Within r2SCAN meta-GGA, MnFe2Pt5 (Cmmm) is found to have a formation energy of -0.42 eV/atom.
Pu3Al (Pm-3m) was studied in r2SCAN meta-GGA, where its formation energy equals -0.32 eV/atom.